Formula & Case & Method & Remark & Result \\
\hline
the aqueous cleavage of the Sn-O bond of Sn(CH3)2(OH)-OSn(OH)2CH3 (a cluster model of a tin-oxo resist) by acid hydrolysis with H3O⁺ & 3 further explicit waters, etchant at 1 mol/L, hydrolysis & ωB97M-V/C-PCM//B3LYP-D4 & this method missed its lab check; no saddle was found, so a constrained structure stands in for it; includes the metal's uptake of water; the metal may hold too few waters; forms with a further bridge, which can be much lower, were left out & relative Gibbs free energy of the Sn–O cleavage TS at 25 °C (separated reactants = 0) -1.5 kJ mol⁻¹ \\
La-doped antipolar o-HfO$_{2}$ (Pbca), La on 6.25% of cation sites, 1.56% compensating and 1.56% uncompensated V_O as fractions of O sites & relaxed lattice parameters and positions (zero stress), one Hf$_{30}$La$_{2}$O$_{62}$ SQS, no configurational averaging & DFT-PBEsol & not checked against measurements & ΔE relative to the polar Pca2_1 phase -10.7 meV per formula unit \\
aqueous conversion of [Bi(C4H3O6)(H2O)3] (octahedral, singlet, ligand bound by 1 alcohol O and 2 carboxyl O, protonated at alcohol O) to [Bi(C4H3O6)(H2O)4] (capped octahedral, singlet, ligand bound by 1 alcohol O and 2 carboxyl O, protonated at alcohol O) & balanced by liquid water; ligand, in any protonation state: L-tartrate & ωB97M-V/SMD//B3LYP-D4 with 12 explicit outer waters and a learned potential's vibrations & not checked against measurements; unsure by about 10 kJ/mol & ΔG⦵ at 25 °C 1.0 kJ mol⁻¹ \\
2H-AlN & S$_{\mathrm{N}}$–v$_{\mathrm{N}}$ complex, charge +1, spin 1/2, about C1 symmetry, nucleus: Al with 3 N at 1.88 to 1.90 Å, 2.67 Å from the atom with the most spin & DFT-HSE06 & - & ²⁷Al quadrupolar coupling constant 9.55 MHz; η$_{EFG}$ 0.20; net spin within the atom's Voronoi cell 0.138 electrons; local s-channel spin population (PAW-sphere projection) 0.013 electrons; site-projected net spin of p character (PAW sphere) 0.030 electrons; d contribution to the site's PAW-sphere spin magnetisation 0.013 electrons \\